Within RPBE//r²SCAN+rVV10, the reaction CH3* + H* → CH4(g) (recombinative desorption) at two neighbouring top atoms (Ga-CH3 and Ga-H) on otherwise hydrogen-passivated GaN(0001) with an in-plane strain of −3.0% (three out of four top-layer atoms carry H, 0.99 nm² simulation cell) (remark: r2SCAN+rVV10 missed its lab check on barriers) is found to have an activation energy of 2.35 eV and a reverse reaction barrier relative to the adsorbed product state of 0.60 eV.

The etch step (*Si)SiH(OH)2 → *SiH + Si(OH)2(g) (Si(OH)2 leaving) on Si(111) with a full layer of H, one on each top Si atom (1.15 nm² supercell) was studied in HSE06-D3(BJ)//r²SCAN+rVV10 (remark: r2SCAN+rVV10 missed its lab check on barriers), where its activation energy equals 2.17 eV and its activation energy of the reverse reaction, measured from the adsorbed products equals 0.61 eV.

Within rev-vdW-DF2//r²SCAN+rVV10, the reaction O-H* + O-Ru(EtCp)* → (O)2Ru* + EtCpH (later ligand exchange; following O-H* + Ru(EtCp)(dmpd) → O-Ru(EtCp)* + Hdmpd; the grafted Ru is bonded to one O and one OH of the surface; dmpd = 2,4-dimethylpentadienyl) on amorphous SiO₂ with a surface OH concentration of 4.1 per nm² (1.45 nm² supercell) (remark: r2SCAN+rVV10 missed its lab check on barriers; a spin crossing wasn't calculated; may be largely strain; one patch of a glass that a learned potential made) is found to have an activation energy of 0.83 eV, a reverse reaction barrier relative to the adsorbed product state of 0.22 eV and an overall barrier height, largest energy difference between any state and a later, higher one, counting desorption of 4.22 eV.

The reaction 2 As (top layer) → As2(g) + a dimer vacancy (desorption of a group V dimer) at the two atoms of one dimer (bare As and bare As) on clean strained-Si (001) surface (2×1, +3.0% in-plane strain) (2.51 nm² supercell) was studied in r²SCAN+rVV10 (remark: not checked against measurements; no saddle was found), where its Ea from the start of the path equals 5.36 eV and its overall barrier height, largest energy difference between any state and a later, higher one, counting desorption equals 5.36 eV.

The reaction H* + H* → H2(g) (recombinative desorption) at an atom of a step's edge and a top atom bonded to it (C-H and Si-H) on 4H-SiC(0001) with bilayer steps and an adsorbed H layer (2.62 nm² supercell) was studied in RPBE//r²SCAN+rVV10 (remark: r2SCAN+rVV10 missed its lab check on barriers), where its activation energy equals 3.31 eV and its reverse reaction barrier relative to the adsorbed product state equals 0.62 eV.

Within rev-vdW-DF2//r²SCAN+rVV10, the reaction HfCp(OMe)3 → Hf(OMe)3* + C5H5* (HfCp(OMe)3 = (cyclopentadienyl)trimethoxohafnium) on bare cobalt(0001) (surface cell area 0.84 nm²) (remark: r2SCAN+rVV10 missed its lab check on barriers; crowded by its periodic images; the saddle covers only part of the step; the saddle may be that of another motion) is found to have a barrier height measured from the adsorbed state of 0.52 eV and a ΔETS (vs. separated reactants) of -1.01 eV.

Within r²SCAN+rVV10, the etch step HBr(g) → Br (on 1 Hf) + H (on 1 O) (HBr splitting its H-Br bond, starting over Hf and O) on hydroxylated monoclinic-phase HfO₂(1̄11) with a terminal OH density of 2.3 nm⁻², a bridging OH density of 2.3 nm⁻² and 2.3 H₂O per nm² (1.31 nm² supercell) (remark: not checked against measurements; no saddle was found) is found to have an ETS − EIS of 0.00 eV.

The reaction O-H* + Ru(acac)3 → O-Ru(acac)2* + Hacac (Ru(acac)3 = tris(acetylacetonato)ruthenium) on OH-terminated amorphous Ta₂O₅ (4.7 OH nm⁻²) (surface cell area 1.27 nm²) was studied in optB88-vdW//r²SCAN+rVV10 (remark: r2SCAN+rVV10 missed its lab check on barriers; crowded by its periodic images; one patch of a glass that a learned potential made; the slab has a lower form), where its barrier height measured from the adsorbed state equals 1.72 eV and its ΔETS (vs. separated reactants) equals -0.40 eV.

Within r²SCAN+rVV10, the reaction aniline → NHPh* + H* (by N-H scission, on the surface's metal atoms) on Ru(0001), with a quarter layer of O in hcp hollows (2×2) (1.01 nm² cell) (remark: this method missed its lab check on barriers) is found to have a barrier height measured from the adsorbed state of 1.49 eV and a ΔETS (vs. separated reactants) of -0.28 eV.

Within rev-vdW-DF2//r²SCAN+rVV10, the etch step *NbF2 + *F → NbF3(g) (the Nb is an adatom, and takes F from the terrace) on Nb(110) with a terrace F density of 7.3 per nm² (1.23 nm² supercell) (remark: not checked against measurements) is found to have an activation energy of 0.66 eV and an activation energy of the reverse reaction, measured from the adsorbed products of 0.04 eV.

Within RPBE//r²SCAN+rVV10, the etch step (*Ge)2(*SiF)GeF → the surface without it + GeF2(g) (GeF2 leaving, with its neighbour's F) on Si₀.₅Ge₀.₅(100)-2×1 capped with one F per dimer atom (1.22 nm² supercell) (remark: r2SCAN+rVV10 missed its lab check on barriers; for the first to leave a perfect terrace; one random arrangement of the alloy) is found to have an activation energy of 3.77 eV, a reverse barrier from an intermediate of 0.74 eV and a maximum energy climb along the path through desorption, from any state to a later one of 3.77 eV.

The etch step (*N)2(*NH)Si(NH2) + HF(g) → (*N)2(*NH)SiF + NH3(g) (HF replacing NH2) on amorphous Si3N4 with 4.3 NH2 and 4.3 NH per nm² (at the Si that starts bonded to N at 1.71, N at 1.71, N at 1.81 and N at 1.85 Å, whose 1.71 Å bond breaks, 1.16 nm² cell) was studied in HSE06-D3(BJ)//r²SCAN+rVV10 (remark: r2SCAN+rVV10 missed its lab check on barriers; its edge-sharing tetrahedra may be unusually reactive; one patch of a glass that a learned potential made; one site of one small amorphous model; other bonds change too; the surface is metastable, as it has a lower form), where its activation barrier (from an intermediate) equals 0.95 eV, its transition state energy ETS referenced to the free reactants equals 0.22 eV, its reverse barrier from an intermediate equals 1.88 eV and its overall activation barrier including desorption (largest uphill energy difference from any state to a later one) equals 0.95 eV.

The ligand transfer F* + SiCl(CH3)3 → Cl* + SiF(CH3)3, which hands Cl to the added Al atom (originally bonded to 5 F) on α-AlF₃(011̄2) + 1 AlF₃ (1.92 nm² supercell) was studied in ωB97M-V//r²SCAN+rVV10 (remark: r2SCAN+rVV10 missed its lab check on barriers; the barrier may be largely the molecule's release from another site), where its barrier height measured from the adsorbed state equals 1.83 eV, its apparent activation barrier relative to the separated reactants equals 0.70 eV, its activation energy of the reverse reaction, measured from the adsorbed products equals 1.44 eV and its maximum energy climb along the path through desorption, from any state to a later one equals 1.83 eV.

The reaction Cl* + H* → HCl(g) (recombinative desorption) at the two atoms of one dimer (Si-Cl and Si-H) on H-precovered Si₀.₂₅Ge₀.₇₅(001)-(2×1), reaction site excepted, under −3.0% epitaxial strain to match Si (2.36 nm² supercell) was studied in HSE06-D3(BJ)//r²SCAN+rVV10 with a ωB97M-V cluster correction (remark: r2SCAN+rVV10 missed its lab check on barriers; no saddle was found; one random arrangement of the alloy), where its activation energy equals 3.09 eV.

The reaction C5HF6O2* + H* → Hhfac at a full inhibitor layer of hexafluoroacetylacetone (enol) (bound by Hhfac + OH* → C5HO2F6* + H2O; 2.7 per nm²) on OH-terminated amorphous Al₂O₃ (7.2 OH nm⁻²) (surface cell area 1.11 nm²) was studied in HSE06-D3(BJ)//r²SCAN+rVV10 (remark: r2SCAN+rVV10 missed its lab check on layers' densities and losses; one patch of a glass that a learned potential made; the slab has a lower form), where its activation barrier equals 1.16 eV, its reaction energy to the adsorbed products equals 1.06 eV, its reaction energy to the separated products equals 1.59 eV and its product desorption energy equals 0.53 eV.

The reaction AlMe3 → C3H8Al* + H* (by C-H scission, with the H going to the surface's N; AlMe3 = trimethylaluminium) on bare (100) face of TiN (surface cell area 1.16 nm²) was studied in rev-vdW-DF2//r²SCAN+rVV10 (remark: r2SCAN+rVV10 missed its lab check on barriers), where its barrier height measured from the adsorbed state equals 1.45 eV and its ΔETS (vs. separated reactants) equals -0.35 eV.

The reaction C2H5* → H* + C2H4(g) (β-hydride elimination; the group's β H atom goes to a surface Ga atom that is two bonds from its site) at the two atoms of one dimer (Ga-C2H5 and bare As) on otherwise clean GaAs(001)-c(4×4)α (the dimer is the middle one of its block, 1.28 nm² cell) was studied in rev-vdW-DF2//r²SCAN+rVV10 (remark: not checked against measurements; a lower path may exist), where its activation energy equals 1.61 eV, its reverse reaction barrier relative to the adsorbed product state equals 0.36 eV and its overall barrier height, largest energy difference between any state and a later, higher one, counting desorption equals 1.73 eV.

The reaction RuCp2 → C10H9Ru* + H* (by C-H scission; RuCp2 = bis(cyclopentadienyl)ruthenium) on bare molybdenum(110) (surface cell area 1.12 nm²) was studied in r²SCAN+rVV10 (remark: this method missed its lab check on barriers; crowded by its periodic images; the adsorbed molecule has a nearly broken bond), where its barrier height measured from the adsorbed state equals 0.57 eV.

Within r²SCAN+rVV10, the etch step (*NH)2(*O)SiF + H2O(g) → (*NH)(*O)SiF(OH) + *NH2 (H2O breaking the Si-N back bond) on Si₂N₂O (amorphous, surface groups per nm²: 1.7 NH₂, 3.4 OH, 3.4 NH) (Si site with initial bond lengths Si–F 1.59 Å, Si–O 1.64 Å, Si–N 1.69 and 1.71 Å, 1.71 Å bond cleaved, 1.18 nm² cell) (remark: this method missed its lab check on barriers; its edge-sharing tetrahedra may be unusually reactive; one patch of a glass that a learned potential made; one site of one small amorphous model; the surface is metastable, as it has a lower form) is found to have a barrier height ΔE‡ above the adsorbed pre-reaction complex of 1.40 eV, a transition state energy ETS referenced to the free reactants of 0.81 eV and a back-reaction barrier of 1.89 eV.

The reaction PH3(g) + H* → PH2* + H2(g) (exchange with a surface group; the two bonds swap partners) at a surface Si atom on hydrogen-passivated silicon (001) 2×1 surface with one buried P atom just under the reaction site (2.36 nm² supercell) was studied in r²SCAN+rVV10 (remark: not checked against measurements), where its ΔE‡ (from the adsorbed state) equals 1.97 eV, its relative energy of the transition state (zero = separated reactants) equals 1.75 eV, its reverse reaction barrier relative to the adsorbed product state equals 2.06 eV and its overall barrier height, largest energy difference between any state and a later, higher one, counting desorption equals 1.97 eV.

The reaction GaH(g) + NH2* → NH(GaH2)* (insertion in a surface bond) at a surface Al atom on otherwise H-covered AlN(0001) (H on three top atoms in four, a neighbouring Al bears H, 1.00 nm² cell) was studied in HSE06-D3(BJ)//r²SCAN+rVV10 (remark: not checked against measurements; a lower path may exist; the surface rearranged as it relaxed), where its ΔE‡ (from the adsorbed state) equals 3.15 eV, its relative energy of the transition state (zero = separated reactants) equals 0.30 eV and its reverse barrier height Eb,rev equals 2.49 eV.

The reaction GeH4(g) → GeH3* + H* (dissociative adsorption; GeH3 goes to the Ge rest atom and H to the Ge adatom) at an adatom and the nearest rest atom (bare Ge and bare Ge) on clean Ge(111)-(2×2) adatom reconstruction (1.66 nm² supercell) was studied in rev-vdW-DF2//r²SCAN+rVV10 (remark: r2SCAN+rVV10 missed its lab check on barriers), where its ΔE‡ (from the adsorbed state) equals 0.90 eV, its relative energy of the transition state (zero = separated reactants) equals 0.65 eV, its reverse barrier height Eb,rev equals 1.36 eV and its overall activation energy, largest rise from any state to a later one equals 0.90 eV.

The reaction BuPO3H2 → O2P(OH)Bu* + H* (by O-H scission, on the surface's metal atoms; BuPO3H2 = butylphosphonic acid) on bare cubic TaN(100), distorted (surface cell area 1.54 nm²) was studied in r²SCAN+rVV10 (remark: this method missed its lab check on barriers; a structure isn't fully relaxed; the adsorbed molecule has all but reacted; the ideal slab's distortion is peculiar to this cell), where its barrier height measured from the adsorbed state equals 0.88 eV.

The ligand transfer O* + COCl2 → O-COCl* + Cl*, which hands Cl to a top Zn atom (originally bonded to 3 O) on clean wurtzite ZnO(101̄0) surface (1.34 nm² supercell) was studied in HSE06-D3(BJ)//r²SCAN+rVV10 (remark: not checked against measurements), where its barrier height measured from the adsorbed state equals 0.09 eV, its apparent activation barrier relative to the separated reactants equals -0.70 eV, its transition-state energy relative to the final state, ETS − EFS equals 2.45 eV and its overall energy barrier (largest energy rise from any state to any later state) equals 0.09 eV.